DFT results

In2O3 (amorphous), In atom (bonded to 7 O; 3.89 Å from the defect) at an O vacancy holding one H (charge -1; as H on metal; the missing O was bonded to 3 In; nearest metals In at 1.7 Å, In at 1.9 Å, In at 2.2 Å, In at 3.3 Å and In at 3.7 Å)
functional: DFT-r2SCAN
remark: not checked against measurements; a learned potential made the glass; the structure isn't a minimum in HSE06; it may ionize in a larger cell; metals trap two of the electrons, and in HSE06 such forms are almost never as stable as charge +1; without the cell's charged background, about 0.2 eV higher per unit of positive charge; with the core hole its sign may differ
initial-state In 1s binding-energy shift (relative to its element's mean in the defect-free film): 0.26 eV
initial-state In 1s binding-energy shift (relative to the same atom without the defect): 0.07 eV

a-InZnO (In:Zn = 1:2), In atom (bonded to 5 O; 3.42 Å from the defect) at an O vacancy holding one H (charge +1; as H on metal; the missing O was bonded to 1 In and 3 Zn; nearest metals Zn at 1.9 Å, Zn at 1.9 Å, In at 2.4 Å, Zn at 2.8 Å and In at 3.0 Å)
functional: DFT-r2SCAN
remark: not checked against measurements; a learned potential made the glass; includes a lasting rearrangement of the glass; without the cell's charged background, about 0.2 eV higher per unit of positive charge; with the core hole its sign may differ
initial-state In 1s binding-energy shift (relative to its element's mean in the defect-free film): -0.06 eV
initial-state In 1s binding-energy shift (relative to the same atom without the defect): 0.01 eV

amorphous In-Ga oxide (In:Ga = 1:2), In atom (bonded to 6 O; 3.59 Å from the defect) at interstitial H (charge -1; as a hydroxyl; nearest metals Ga at 2.4 Å, In at 2.6 Å, Ga at 2.7 Å, Ga at 2.8 Å and Ga at 3.1 Å)
functional: DFT-r2SCAN
remark: not checked against measurements; a learned potential made the glass; metals trap two of the electrons, and in HSE06 such forms are almost never as stable as charge +1; includes a lasting rearrangement of the glass; without the cell's charged background, about 0.2 eV higher per unit of positive charge; with the core hole its sign may differ
initial-state In 1s binding-energy shift (relative to its element's mean in the defect-free film): -0.46 eV
initial-state In 1s binding-energy shift (relative to the same atom without the defect): 0.04 eV

a-InGaZnO (In:Ga:Zn = 3:2:1), In atom (bonded to 6 O; 2.42 Å from the defect) at an O vacancy (charge +2; the missing O was bonded to 3 In; nearest metals In at 2.0 Å, In at 2.3 Å, In at 2.4 Å, Ga at 3.1 Å and Ga at 3.4 Å)
functional: DFT-r2SCAN
remark: not checked against measurements; a learned potential made the glass; without the cell's charged background, about 0.2 eV higher per unit of positive charge; with the core hole its sign may differ
initial-state In 1s binding-energy shift (relative to its element's mean in the defect-free film): 0.33 eV
initial-state In 1s binding-energy shift (relative to the same atom without the defect): 0.32 eV

a-InZnO (In:Zn = 1:3), In atom (bonded to 4 O; to 5 O without the defect; 2.11 Å from the defect) at an O vacancy with one H 3.0 Å away (charge -1; as H on metal; the missing O was bonded to 1 In and 3 Zn; the metals nearest to the vacant site are Zn at 1.4 Å, Zn at 1.5 Å, In at 2.1 Å, Zn at 2.5 Å and Zn at 3.2 Å)
functional: DFT-r2SCAN
remark: not checked against measurements; a learned potential made the glass; it may ionize in a larger cell; metals trap two of the electrons, and in HSE06 such forms are almost never as stable as charge +1; without the cell's charged background, about 0.2 eV higher per unit of positive charge; with the core hole its sign may differ
initial-state In 1s binding-energy shift (relative to its element's mean in the defect-free film): 0.00 eV
initial-state In 1s binding-energy shift (relative to the same atom without the defect): 0.33 eV

a-InGaZnO (In:Ga:Zn = 4:1:1), In atom (bonded to 6 O; 3.90 Å from the defect) at an O vacancy holding one H (charge +1; as H on metal; the missing O was bonded to 4 In; nearest metals In at 2.1 Å, In at 2.3 Å, In at 2.5 Å, In at 2.6 Å and Ga at 3.3 Å)
functional: DFT-r2SCAN
remark: not checked against measurements; a learned potential made the glass; without the cell's charged background, about 0.2 eV higher per unit of positive charge; with the core hole its sign may differ
initial-state In 1s binding-energy shift (relative to its element's mean in the defect-free film): 0.42 eV
initial-state In 1s binding-energy shift (relative to the same atom without the defect): 0.17 eV

a-InZnO (In:Zn = 5:1), In atom (bonded to 6 O; 3.46 Å from the defect) at an O vacancy holding one H (charge +1; as H on metal; the missing O was bonded to 4 In; nearest metals In at 2.0 Å, In at 2.3 Å, In at 2.5 Å, In at 2.9 Å and Zn at 3.4 Å)
functional: DFT-r2SCAN
remark: not checked against measurements; a learned potential made the glass; without the cell's charged background, about 0.2 eV higher per unit of positive charge; with the core hole its sign may differ
initial-state In 1s binding-energy shift (relative to its element's mean in the defect-free film): 0.17 eV
initial-state In 1s binding-energy shift (relative to the same atom without the defect): -0.04 eV

a-InZnO (In:Zn = 2:1), In atom (bonded to 6 O; 3.83 Å from the defect) at interstitial H (charge -1; as a hydroxyl; nearest metals In at 2.4 Å, In at 2.5 Å, Zn at 2.6 Å, In at 2.7 Å and In at 2.8 Å)
functional: DFT-r2SCAN
remark: not checked against measurements; a learned potential made the glass; it may ionize in a larger cell; metals trap two of the electrons, and in HSE06 such forms are almost never as stable as charge +1; includes a lasting rearrangement of the glass; without the cell's charged background, about 0.2 eV higher per unit of positive charge; with the core hole its sign may differ
initial-state In 1s binding-energy shift (relative to its element's mean in the defect-free film): -0.23 eV
initial-state In 1s binding-energy shift (relative to the same atom without the defect): 0.04 eV